Calculated properties

HfCa₆O₈ (space group Fm-3m), calcium on the hafnium site
functional: r²SCAN with HSE06 band edges
remark: further charges may be stable
luminescence band width at 300 K for capture of an electron by the defect with charge -1: 0.58 eV

C15 Al₂Eu (111) surface, terminated by half a plane of Al, with Eu beneath
functional: DFT-r2SCAN
γ_surf: 1.1 J m-2

Ba₅SiO₄Br₆ (110) surface (space group C2/c), terminated by half a plane of Br, with Br and Ba beneath, from the bulk band edges
functional: r²SCAN+rVV10
electron affinity: 1.1 eV

MoBiO₄ (space group Cmcm)
functional: r²SCAN+U
net spin moment: 0.2 μ_B/atom

zinc-blende ZnS, interstitial indium diffusion, +3 charge state
functional: DFT-HSE06
remark: In r2SCAN a form with the displaced host atom further from the guest, or the host further rearranged, lies up to 0.3 eV below the lowest compact form; this method missed its lab check
barrier to long-range migration in 3D: 1.61 eV

GaZn₂PN₄ (space group I-4), zinc-site lithium, 2c (0, 0.5, 0.25)
functional: DFT-HSE06
remark: further charges may be stable
(0/-1) charge transition level above the VBM: 0.39 eV
(0/-1) charge transition level below the CBM: 3.49 eV

GaPdSc (100) surface (space group Pnma), terminated by half a plane of Sc, with Ga beneath
functional: DFT-r2SCAN
workfunction: 3.6 eV

Sc₈CO₃N₃ (10-11) surface (space group R-3m), terminated by half a plane of O₂N, with 4 Sc beneath
functional: DFT-r2SCAN
workfunction: 4.6 eV

rutile SnO₂, interstitial boron diffusion, +3 charge state
functional: RPA+ on r²SCAN's orbitals
remark: this method missed its lab check
activation energy for migration along [0 0 1]: 1.01 eV

AgAl₀.₆₂₅Ga₀.₃₇₅Se₂ (space group I-42d), disordered solid solution
functional: DFT-r2SCAN
average Al–Se bond length: 2.40 Å
average Ga–Se bond length: 2.42 Å

α-Al2O3 (space group R-3c), Mg on Al's site next to interstitial H
functional: DFT-r2SCAN
binding energy (energy released on pairing) for Mg_Al[-1] + Hᵢ[+1] ⇌ (Mg_Al-Hᵢ)[0]: 0.76 eV
binding energy (energy released on pairing) for Mg_Al[-1] + Hᵢ[-1] ⇌ (Mg_Al-Hᵢ)[-2]: -0.33 eV

Ca(N3)2 (space group Fddd), self-trapped electron
functional: DFT-r2SCAN
trapping energy E_trap: 0.86 eV
level position below the CBM: 3.01 eV
strain energy of the distorted lattice: 2.15 eV

Nb₂O₃F₃ (01-12) surface (space group R-3m), terminated by half a plane of OF, with Nb beneath
functional: DFT-r2SCAN
perpendicular relaxation of the outermost fluorine atoms away from the slab's central plane: -0.21 Å
perpendicular relaxation of the outermost oxygen atoms away from the slab's central plane: -0.04 Å

TiCrS₄ (space group C2/m)
functional: r²SCAN+rVV10
net spin moment: 0.4 μ_B/atom

Zn₀.₉₄₃Sn₀.₀₅₇Se (space group F-43m), disordered solid solution
functional: DFT-r2SCAN
energy of mixing: 18.6 meV/atom
regular-solution coefficient of the mixing energy: 0.689 eV per shared site
density ρ: 5.26 g cm⁻³
relative volume deviation from Vegard's law: -0.9 %

ZnCdS₂ (space group Pna2₁), zinc vacancy
functional: r²SCAN with HSE06 band edges
(+2/0) charge transition level above the VBM: 0.71 eV
(+2/0) charge transition level below the CBM: 1.97 eV
(-1/-2) charge transition level above the VBM: 1.26 eV
(-1/-2) charge transition level below the CBM: 1.42 eV